Ir2Si contact to GaN (000-1) by r2SCAN meta-GGA -> interface energy 1.40 J/m²
F-43m InAs(110) on Pbca PdSe2(001) by r2SCAN+rVV10 -> work of separation 0.28 J/m², shortest distance across 3.24 Å, interface dipole -0.05 eV